Simulation summary

According to DFT (r2SCAN), a Ga atom (bonded to 5 O; to 6 O without the defect; 2.13 Å from the defect) at an O vacancy (charge +2; the missing O was bonded to 2 In and 1 Ga; nearest metals Ga at 2.1 Å, In at 2.5 Å, In at 2.5 Å, Ga at 2.6 Å and Ga at 3.3 Å) in InGaZnO4 with an amorphous structure (remark: such values missed their lab check; a learned potential made the glass) has a quadrupole coupling C_Q of ⁷¹Ga of 17.4 MHz and a field-gradient asymmetry η of 0.78.
According to LAK on r2SCAN geometries, a Ga atom (bonded to 6 O; 2.89 Å from the defect) at interstitial H (charge +1; as a hydroxyl; nearest metals Ga at 2.3 Å, Ga at 2.6 Å, Ga at 2.6 Å, Ga at 2.7 Å and Ga at 2.9 Å) in amorphous InGaO_x (In/Ga = 1/5) (remark: such values missed their lab check; a learned potential made the glass) has a quadrupole coupling C_Q of ⁷¹Ga of -8.4 MHz.
According to DFT (r2SCAN), a Ga atom (neighbours O at 1.88, 1.91, 1.97 and 2.35 Å; H at 1.54 Å; nearest metal Ga at 3.08 Å; 1.54 Å from the defect) at an O vacancy holding one H (charge -1; as H on metal; the missing O was bonded to 3 Ga; nearest metals Ga at 1.7 Å, Ga at 1.9 Å, Ga at 2.3 Å, Ga at 3.4 Å and Ga at 3.6 Å) in Ga2O3 with an amorphous structure (remark: such values missed their lab check; a learned potential made the glass; metals trap two of the electrons, and in HSE06 such forms are almost never as stable as charge +1; the sign means little, as η is near 1) has a quadrupole coupling C_Q of ⁷¹Ga of -32.0 MHz and a field-gradient asymmetry η of 0.92.